DFT results

RPBE//r2SCAN+rVV10 run on hydroxyl-terminated monoclinic HfO2(001) with 7.6 bridging OH/nm², loaded with 0.9 HF/nm², lateral cell area of 1.05 nm² finished: change in vacuum level on surface modification, aligned to the potential in the slab interior = -0.25 eV
HSE06//r2SCAN+rVV10 run on Si(100)-(2×1):H (one H on each dimer atom) with 1.7 H per nm² replaced by Cl, lateral cell area of 1.18 nm² (remark: r2SCAN+rVV10 missed its lab check on level shifts) finished: change in vacuum level on surface modification, aligned to the potential in the slab interior = 0.41 eV